Computed values

crystal; method; energy relative to the initial configuration [eV]
Al2O3: α-Al2O3 with 1 F and 2 O added, in charge state −1, structure 366182; PBEsol; -0.87
Si: the Si(001) surface with 3 F added, structure b0271a; PBEsol; -1.41
SiO2: α-quartz with 1 C, 1 Na and 1 O added, in charge state +1, structure e23f21; PBEsol; -0.20
AlN: AlN with 5 N added, in charge state +2, structure 09e522; PBEsol; -0.39
HfO2: monoclinic HfO2 with 1 C, 1 F and 3 H added, and 1 O removed, structure 39a19c; PBEsol; -3.48
MoTe2: monolayer MoTe2 with 3 Mo added, structure 42ba8f; PBEsol; -0.83